Simulation summary

Crystal	Symmetry	Case	Functional	Result
Sn₂Ga₃NiY₃	P31m	neutral tin vacancy defect (Vac_Sn), 27 atoms per supercell	optPBE-vdW	density of states within about 0.4 eV of the Fermi level 0.506 states/eV per atom
Y₄SbBi₃	P2/c	-	PBEsol	shear modulus (Hill average) 33.83 GPa; Young's modulus (Hill average) 85.61 GPa; Poisson's ratio (Hill average) 0.265
Cu₂Rh₃Y	P6/mmm	neutral copper antisite on the rhodium site (Cu_Rh), 36-atom cell, chemical potentials of the pure elements	SevenNet-l3i5 (machine-learned potential)	formation energy 0.12 eV
HgS	P42/mnm	(110) surface, 12.7 Å film	r²SCAN	surface energy 0.24 J/m²